formula	symmetry	system	functional	perpendicular strain ε_⊥ along the (001) normal [%]
LiPN₂	I4̄2d	-1.5% biaxial strain in the (001) plane	DFT (PBE)	1.651
Co₂ZrSi₂	I4/mmm	-1% biaxial strain in the (001) plane	DFT (PBEsol)	0.740
CoFeN₂	P4̄m2	+0.8% biaxial strain in the (001) plane	DFT (PBEsol)	-1.079
IrRh	P4/mmm	-1.5% biaxial strain in the (001) plane	DFT (PBE)	1.248
ordered PbZr₀.₅Ti₀.₅O₃	Amm2	-2.25% biaxial strain in the (001) plane	DFT (PBE)	8.062
rutile manganese dioxide	-	-2.4% biaxial strain in the (001) plane	DFT (PBEsol)	1.842
rutile-type ruthenium oxide	-	+2.4% biaxial strain in the (001) plane	DFT (PBEsol)	-1.902
CoNi₂Sn₆	I4/mmm	-2.4% biaxial strain in the (001) plane	DFT (PBEsol)	2.098